## Au$_3$Cu$_2$ (R$\bar{3}$m)
DFT-r2SCAN results
K$_0$: 149 GPa

## WSSe (P3m1), +1.5% (0001) biaxial strain
r2SCAN+D3(BJ) results
directionally averaged hole effective mass (harmonic mean): 0.773 m_0
strain energy: 7.038 meV/atom
average in-plane normal stress (+ tensile, − compressive): 3.901 GPa

## CdHfF$_6$ (R$\bar{3}$), under 6 GPa
DFT-HSE06 results
calculated lowest direct bandgap: 8.254 eV

## Si$_2$CSn (Ama2)
DFT-PBEsol results
V/N: 17.0 Å³/atom

## FrAg$_2$CuTe$_2$ (C2/m)
DFT-HSE06 results
V/N: 40.8 Å³/atom

## ZnSi5 (Cmmm)
DFT-PBEsol results
formation energy from the elements: 0.38 eV atom⁻¹

## Be$_4$FeSn (F$\bar{4}$3m)
PET-OMat-S (machine-learned potential) results
V/N: 10.1 Å³/atom

## LiMnAu2 (Fm-3m), spins parallel
DFT-PBEsol results
cell parameter a: 6.218 Å
ρ: 12.59 g/cm^3
⟨d$_{NN}$⟩: 2.692 Å

## Ta$_3$VNi$_2$ (Fmm2)
PET-OMat-S (machine-learned potential) results
remark: without LO-TO splitting
maximum zone-center phonon frequency (no LO-TO splitting): 338 cm-1

## GeSi$_7$C$_2$ (Cm)
DFT-HSE06 results
remark: doubtful
calculated lowest direct bandgap: 0.812 eV

## Ru$_4$Al (I4/m)
DFT-r2SCAN results
V/N: 13.7 Å³/atom

## HgMgSe$_2$ (R3m)
DFT-r2SCAN results
ρ: 5.703 g/cm^3
⟨d$_{NN}$⟩: 2.603 Å
cell parameter a: 4.303 Å
lattice constant c: 20.86 Å
average distance from the Se site to its 4 nearest neighbors: 2.628 Å